Computed values

r2SCAN+rVV10 gives BaAlAs2 in Immm a dNN(Al–As) of 2.46 Å and a dNN(Ba–As) of 3.28 Å. HSE06 predicts that orthorhombic Er₃SiO₁₀Se₂F in Pnna, No. 52 (remark: 4f levels left out) has a theoretical VBM–CBM gap of 5.76 eV. r²SCAN predicts that rhombohedral Ga₄Pd₃Ir in R3, No. 146 has a bulk modulus of 167 GPa. r2SCAN+rVV10 predicts that Rb4LiPa3S8 in R-3m has a centroid of the occupied S 3p PDOS (EF = 0) of -3.81 eV. r²SCAN predicts that cubic Rh₄Ca₃Si₄ in I4̄3m, No. 217 has a Re(ε) at 633 nm of 0.30 and an imaginary permittivity ε″ at 633 nm of 10. r²SCAN predicts that NiRhCuSb in F-43m has an interband ε2 at 0.5 eV of 19, an interband ε2 at 0.75 eV of 7.0, an interband ε2 at 1 eV of 8.7, an interband ε2 at 1.25 eV of 14, an interband ε2 at 1.5 eV of 14 and an interband ε2 at 2 eV of 7.5. r²SCAN predicts that orthorhombic AuYLa₂ in Imm2, No. 44 has an interband ε2 at 3 eV of 8.1 and an interband ε2 at 5 eV of 5.2. HSE06 predicts that HgFe2Br6Cl2 in P-3 has a max abs(m) in Fe atomic spheres of 3.84 μB, a max abs(m) in Cl atomic spheres of 0.20 μB and a max abs(m) in Br atomic spheres of 0.11 μB. r²SCAN predicts that monoclinic Pd₃Ni₄Co₂ in C2/m, No. 12 has a magnetisation μ0M of 0.85 T and a degree of spin polarisation at the Fermi energy of -73 %. r2SCAN+rVV10 predicts that Cs5Rb2OCl in Cmc21 has a DOS at the Fermi level of 0.53 per eV per atom. r2SCAN+rVV10 gives monoclinic C₁₁H₁₄BrKN₄O₂Pt in C2/m, No. 12 an absolute value of the nuclear quadrupole coupling constant of oxygen of 9.64 MHz, an O NQR frequency ν_NQR (highest line) of 2.72 MHz, a bromine electric field gradient (Vzz) of 1.26 ×10²¹ V/m², an asymmetry parameter η of the Br EFG tensor of 0.20, an absolute value of the nuclear quadrupole coupling constant of bromine of 9.37 MHz and a Br NQR frequency ν_NQR (highest line) of 4.72 MHz. r²SCAN gives Ca8Pd3Ag2 in Cmmm a C_abs/V of a small sphere in water (400–700 nm) of 52 μm²/μm³ and a C_abs/V of a small sphere in water (700–1350 nm) of 4.9 μm²/μm³. r²SCAN predicts that monoclinic PtSbP in P2₁/c, No. 14 has a C_abs/V of a small sphere in water (400–700 nm) of 7.2 μm²/μm³ and a C_abs/V of a small sphere in water (700–1350 nm) of 1.3 μm²/μm³. r2SCAN+rVV10 predicts that SrSnBi4 in C2/m has a n(Sn 5s) per atom summed over filled states of 1.7, a centroid of the occupied Sn 5s PDOS (EF = 0) of -6.65 eV, a n(Sn 5p) per atom summed over filled states of 2.4, a n(Bi 6s) per atom summed over filled states of 1.9, a centroid of the occupied Bi 6s PDOS (EF = 0) of -10.93 eV and a n(Bi 6p) per atom summed over filled states of 3.4. r²SCAN predicts that Na4RuH6 in R-3c has a shear elastic modulus of 18.7 GPa, an E-modulus of 44.7 GPa, a Poisson's ratio of 0.19, a crystallographic density Dx of 2.49 g/cc, a bulk modulus of 24.2 GPa and an elastic anisotropy (universal index) of 1.3. r2SCAN + spin-orbit coupling predicts that trigonal YCaRbBr₆ in P3̄1c, No. 163 has a r2SCAN-calculated gap including spin-orbit effects of 4.94 eV. r²SCAN predicts that tetragonal Zn₃MgSr in P4₂/mmc, No. 131 has a first-neighbor distance r(Zn–Zn) of 2.59 Å, a dNN(Mg–Zn) of 2.70 Å and a dNN(Sr–Zn) of 3.32 Å. r2SCAN+U+rVV10 predicts that CoBrF2 in C2/m has a dNN(Co–F) of 2.02 Å and a first-neighbor distance r(Br–Br) of 2.99 Å. r²SCAN predicts that orthorhombic ZrHfAs in Pnma, No. 62 has an atomic volume of 19.6 Å3/atom. r2SCAN+rVV10 predicts that AgSeS2O8 in C2/m has a maximum spin moment within an atomic sphere of 0.32 μB. r²SCAN predicts that cubic CoMnTi₂ in Fm3̄m, No. 225 has a log-log slope of magnetic moment versus volume of 4.79 and a bulk modulus of 185 GPa. r2SCAN+rVV10 gives orthorhombic AgYRaTe₃ in Cmcm, No. 63 an average Bader volume of Ag of 22.2 Å3, an average Bader volume of Ra of 32.2 Å3, an average Bader volume of Y of 16.5 Å3 and an average Bader volume of Te of 42.5 Å3. HSE06 gives monoclinic C₈H₆N₆NiZn in C2/c, No. 15 a theoretical VBM–CBM gap of 5.20 eV. r2SCAN+rVV10 predicts that BaAl2Se4 in I4/m has an effective mass of conduction electrons within the a–b plane of 0.48 m_0 and a me* along c of 0.51 m_0. r2SCAN+rVV10 predicts that 2H-NbTe2 in P63/mmc has a λ at the reflectance dip of 480 nm and a reflectivity at the dip of 34 %. r²SCAN gives CaPd2Au3 in P6/mmm a N(EF) including spin-orbit coupling of 0.27 per eV per atom. r²SCAN predicts that orthorhombic Rh₃Ni₂Mn in Cmmm, No. 65 has a formation energy per atom of -0.11 eV/atom. r2SCAN+rVV10 gives monoclinic Bi₃InCa₂ in C2/c, No. 15 a λ at the reflectance dip of 400 nm and a reflectivity at the dip of 50 %. r²SCAN predicts that orthorhombic Mo₅W₆V in Immm, No. 71 has an interband ε2 at 3 eV of 24 and an interband ε2 at 5 eV of 24. r²SCAN gives tetragonal In₅Mg₂Ca in I4/mmm, No. 139 a Drude plasma frequency of 6.92 eV, a Fermi velocity vF (rms) of 11.0 ×10⁵ m/s, a resistivity–mean free path product (ρλ) of 11.8 ×10⁻¹⁶ Ω m², a lowest Drude plasma frequency of 6.02 eV, a maximum plasma frequency of 7.32 eV and a ρλ product along the best axis of 10.8 ×10⁻¹⁶ Ω m². r²SCAN predicts that orthorhombic Ag₇SeS₂F₂ in Imm2, No. 44 has a C_abs/V of a small sphere in water (400–700 nm) of 7.4 μm²/μm³ and a C_abs/V of a small sphere in water (700–1350 nm) of 8.9 μm²/μm³. r²SCAN predicts that monoclinic Co₂Mg₃Nd₄ in P2/m, No. 10 has a ρλ along the worst axis of 36.4 ×10⁻¹⁶ Ω m².